| Crystal | Symmetry | Case | Functional | Remark | Result |
|---|---|---|---|---|---|
| CoCp2 adsorbed on α-cristobalite SiO2(101) with 4.9 Si-CH3 per nm² | - | not dissociated, surface concentration 0.61E14 cm-2 | RPBE-D3//r²SCAN+rVV10 | not checked against measurements | E_ad (negative values indicate attraction to the surface) -0.51 eV |
| substitutional F on the O site in amorphous In-Ga-O (In:Ga = 1:1) | - | averaged across sites | r2SCAN | a learned potential made the glass; not checked against measurements; the sites that gave a value needn't be typical | O-vacancy filling reaction energy vs. ½F2 (q_empty = 0, q_filled = +1, E_F at CBM, favorable below zero) -4.63 eV; O-vacancy filling reaction energy vs. ½F2 (q_empty = +2, q_filled = +1, E_F at CBM, favorable below zero) -4.39 eV |
| Ga-Zn-O in the amorphous phase (Ga:Zn at. ratio 1:1) | - | O atom (neighbours Ga at 1.87 Å (which has 4 O), Ga at 1.89 Å (3 O), Ga at 1.93 Å (4 O); 2.81 Å from the defect) at an O vacancy (charge +1; the missing O was bonded to 2 Ga and 1 Zn; nearest metals Ga at 1.8 Å, Zn at 2.1 Å, Ga at 2.6 Å, Zn at 3.2 Å and Ga at 3.5 Å) | HSE06 on r²SCAN geometries | not checked against measurements; a learned potential made the glass; this form is never the stable one in HSE06 | ¹⁷O a_iso -58.8 MHz; smallest-magnitude principal value of the ¹⁷O hyperfine tensor -50.4 MHz; intermediate-magnitude principal value of the ¹⁷O hyperfine tensor -50.9 MHz; largest-magnitude principal value of the ¹⁷O hyperfine tensor -75.0 MHz |
| ordered Hf0.5Zr0.5O2 | P21, monoclinic | Ta(Zr) center, alloy with ordered site occupancies, growth conditions best suited to forming the defect, μ_Ta − μ_Ta(elemental) = -0.09 eV, μ_Zr − μ_Zr(elemental) = -2.66 eV | r²SCAN with HSE06 band edges | not checked against measurements | energy of formation for net charge +1 with the electron chemical potential at the VBM -3.87 eV; energy of formation for net charge 0 with the electron chemical potential at the VBM 0.75 eV; energy of formation for net charge -1 with the electron chemical potential at the VBM 5.68 eV; defect formation energy with E_F halfway between the VBM and CBM -1.01 eV |
| H3PO4 attack on SiH3–OSiH3 (molecular model of hydridosilsesquioxane) in water with cleavage of the Si–O bond | - | 3 extra explicit H2O, [etchant] = 1 M, direct route, no adduct | ωB97M-V/SMD//B3LYP-D4 | this method missed its lab check; the change with temperature is unreliable; a lower path may exist | activation free energy at 80 °C (largest rise from the reactants or any earlier minimum) 72.7 kJ mol⁻¹; per-bond log10 TST rate (rate in s⁻¹) for 1 M etchant at T = 80 °C 2.1; activation free energy at 160 °C (largest rise from the reactants or any earlier minimum) 87.6 kJ mol⁻¹; per-bond log10 TST rate (rate in s⁻¹) for 1 M etchant at T = 160 °C 2.4 |
| a-InGaZnO (In:Ga:Zn = 2:2:1) | - | O atom (bonded to 1 In and 2 Ga; 2.78 Å from the defect) at interstitial H (charge -1; as a hydroxyl; nearest metals Zn at 2.5 Å, Ga at 2.5 Å, In at 2.8 Å, Zn at 2.8 Å and In at 3.0 Å) | LAK on r²SCAN geometries | such values missed their lab check; a learned potential made the glass; metals trap two of the electrons, and in HSE06 such forms are almost never as stable as charge +1 | C_Q(¹⁷O) 5.15 MHz |
| IGZO | P2/m, monoclinic | Vac(Ga)-H(i) pair, Ga and Zn ordered in rows, charge -1, spin 1/2, about C1 symmetry, nucleus: Zn with 4 O at 1.96 to 2.00 Å, 2.0 Å from the atom with the most spin | r²SCAN on HSE06 geometries | this charge is never the stable one | quadrupole coupling constant of ⁶⁷Zn 9.94 MHz; net unpaired spin inside the atomic Voronoi polyhedron 0.012 electrons |
| O adlayer on the mixed Al/Co-terminated CoAl(110) surface | - | periodic surface cell of 0.91 square nanometres | optB88-vdW//rev-vdW-DF2 | not checked against measurements | average formation energy per adsorbate with respect to O2 gas, 1.1 adsorbates/nm² -3.31 eV; average formation energy per adsorbate with respect to O2 gas, 4.4 adsorbates/nm² -3.51 eV; average formation energy per adsorbate with respect to O2 gas, 6.6 adsorbates/nm² -3.51 eV; average formation energy per adsorbate with respect to O2 gas, 8.8 adsorbates/nm² -3.51 eV; average formation energy per adsorbate with respect to O2 gas, 11.0 adsorbates/nm² -3.43 eV |
| Si–N bond cleavage in Si(OH)3-NH2 (silicon nitride cluster model) via acid hydrolysis with aqueous H3O⁺ | - | no further explicit waters, etchant at 1 mol/L, associative path | ωB97M-V/C-PCM//B3LYP-D4 | this method missed its lab check; with so few waters the separated reactants lie too high, so the etchant seems too reactive; ωB97M-V's Si-N barriers are far below those from measured etch rates | activation free energy at 25 °C (largest rise from the reactants or any earlier minimum) 74.1 kJ mol⁻¹; per-bond log10 TST rate (rate in s⁻¹) for 1 M etchant at T = 25 °C -0.2 |
| the reaction CH* → C* + H* on Cu(111) | - | - | optB88-vdW//rev-vdW-DF2 | not checked against measurements | ΔE_r (each adsorbed species calculated separately) 1.30 eV |
| surface reaction C2H5_ads → CH3_ads + CH2_ads on tetragonal WSi2(112), Si termination | - | - | rev-vdW-DF2 | - | breaking C–C bond length in the transition state 2.08 Å; magnitude of the TS imaginary frequency with the slab atoms held fixed 478 cm⁻¹; net charge on the adsorbate at the saddle point (Bader partitioning) -0.72 e; ZPE correction to E_a,fwd -0.09 eV |
| gas-phase dissociation V(OMe)4 → V(OMe)3 + OCH3 | - | - | r²SCAN-D4//ωB97X-D3(BJ) | not checked against measurements | ΔE_diss(0 K) 3.72 eV |
| gaseous Co(SiCl3)⁺ | - | quartet, rearranged, cation of: (trichlorosilyl)cobalt | PBE0-D3(BJ)//ωB97X-D3(BJ) | the doublet is spin-contaminated, so the true gap may differ much; a ground state's spin is unsure | doublet–quartet electronic energy gap (E_D − E_Q) 0.20 eV |
| V_O in amorphous In-Ga-Zn-O (In:Ga:Zn = 1:1:2 at. ratio) | - | site average, O bonded to 2×Ga + 1×Zn | r2SCAN | a learned potential made the glass; not checked against measurements | ΔE vs the average O site for the +2 charge state 0.18 eV |
| rutile-phase TiO2 containing 2 Er in place of Ti and 1 vacant O site per 8 formula units | - | most stable configuration found, fully relaxed cell, orthorhombic Imm2 | r²SCAN+rVV10 | not checked against measurements | effective coordination number of Er 5.9; maximum erbium offset with respect to its site in the ideal structure 0.14 Å; maximum oxygen offset with respect to its site in the ideal structure 0.24 Å |
| In-Ga-O in the amorphous phase (In:Ga at. ratio 1:2) | - | Ga atom (bonded to 4 O at 1.83 to 1.88 Å), quenched sample no. 2, free of defects | LAK on r²SCAN geometries | such values missed their lab check; a learned potential made the glass | C_Q(⁷¹Ga) 12.4 MHz |